First-principles data

Calculations on MgZn3SeTe3 [R3m] with PET-MAD-S 1.6+D3(BJ) (machine-learned potential) yield an elastic constant C44 of 17.64 GPa, a Poisson's ratio (Hill average) of 0.310, a longitudinal speed of sound in a polycrystal of 3.894 km/s, a transverse speed of sound in a polycrystal of 2.041 km/s and an elastic Debye temperature of 225.1 K.
Calculations on Sc2CoAs [Amm2] (+1.2% biaxial strain in the (010) plane) with r2SCAN yield a density of states within about 0.2 eV of the Fermi level of 0.574 states/eV per atom, a mean Fermi velocity of 1.962 10⁵ m/s, an energy relative to the unstrained cell of 2.307 meV/atom and a mean in-plane stress, positive in tension of 2.106 GPa.